Simulation summary

WC run on ordered Sc0.6Al0.4N (space group C2/m), +1.5% uniaxial strain parallel to [100] finished: computed Eg (direct) = 1.362 eV